At the r²SCAN+D3(BJ) level, the hafnium platinum sulfide Hf2PtS6 (space group C2/m) shows an electron effective mass of 1.16 m_e.
At the r²SCAN+D3(BJ)-ATM level, In3Al3GaP2As5 (space group Cm) shows an electron effective mass of 0.10 m_e.
According to r²SCAN+D3(BJ), a free-standing 2D crystal of NbSe2Cl2 (space group P-1) (1 layer) has an electron effective mass of 1.39 m_e.
According to r2SCAN, the lithium aluminum gallium sulfide Li3Al2GaS6 (space group Cm) (remark: doubtful) has an electron effective mass of 0.43 m_e.
At the OFR2 level, the magnesium cadmium mercury sulfide Mg2Cd2HgS5 (space group Cm) shows an electron effective mass of 0.19 m_e.
At the MS-PBEl level, the cesium potassium sodium telluride CsKNa2Te2 (space group P-3m1) shows an electron effective mass of 0.26 m_e.
According to r²SCAN+D3(BJ), Cd4HgSe2Te3 (space group R3m) has an electron effective mass of 0.05 m_e.
According to LDA, the cesium lithium mercury selenide CsLiHgSe2 (space group I-4m2) has an electron effective mass of 0.13 m_e.
At the OFR2 level, a sheet of SnPtO4 (space group C2/m) (1 layer) shows an electron effective mass of 0.64 m_e.
At the HSE12 level, BaTeSe2 (space group C2/c) shows an electron effective mass of 0.22 m_e.
At the r²SCAN+rVV10+SOC level, ordered AlP0.4Sb0.6 (space group I-4m2) shows an electron effective mass of 0.24 m_e.
According to LDA, a free-standing 2D crystal of scandium indium sulfide ScInS3 (space group P21/m) (1 layer) has an electron effective mass of 0.65 m_e.
According to HSE06, the rubidium rhodium hydride Rb3RhH6 (space group Fm-3m) has an electron effective mass of 0.53 m_e.
At the r²SCAN+D3(BJ)-ATM level, a sheet of InGaSSe (space group P3m1) (1 layer) shows an electron effective mass of 0.21 m_e.
According to WC, Ga3AlBAs5 (space group Cm) has an electron effective mass of 0.28 m_e.
According to PBEsol, Cs2PoAt6 (space group Fm-3m) has an electron effective mass of 0.15 m_e.